Computed values

| Crystal | Symmetry | System | Functional | Remark | Result | measured |
|---|---|---|---|---|---|---|
| rhombohedral silver orthoborate | R32 | - | Meep, on r²SCAN | - | photomask dense-line image contrast 99.9 %; reticle-induced offset in best focus between two pitches 12.5 nm | - |
| PtAs | P21/c | - | DFT-r2SCAN | - | volume per atom 18.0 A^3/atom | - |
| rhodarsenide (Rh2As) | - | - | DFT-PBEsol | - | volume per atom 14.0 A^3/atom | - |
| monoclinic Ti2(PO4)2(SO4) | Pc | - | G₀W₀@r²SCAN | - | minimum vertical gap from one-shot GW before the excitonic correction 5.37 eV | - |
| orthorhombic dysprosium aluminate | Pnma | (121) face | r²SCAN+rVV10 | 4f levels left out | ionization potential 6.74 eV | - |
| hexagonal sodium peroxide | P-62m | - | r²SCAN0 | - | E_f -1.17 eV/atom | formation enthalpy = -513.2 kJ/mol (hexagonal, 298 K) |
| ZnInAsSe | R3m | - | Boltzmann equation in r²SCAN+rVV10 | - | off-diagonal share of the lattice thermal conductivity at 300 K from r2SCAN Boltzmann transport 0.79 %; ratio of κL in the most conductive direction to that in the least conductive at 300 K (Boltzmann transport, r²SCAN) 1.08; κ_lat along the lowest-conductivity axis (T = 300 K, BTE, r²SCAN) 9.79 W/(m·K); r2SCAN BTE mode-averaged phonon linewidth normalized by frequency at 300 K 1.57 %; direction-averaged lattice contribution to the thermal conductivity at 300 K from Boltzmann transport theory at the r2SCAN level 10.06 W/(m·K) | - |
| A15 V3Ir | Pm-3n | (321) surface | DFT-r2SCAN | - | work function φ 4.18 eV | - |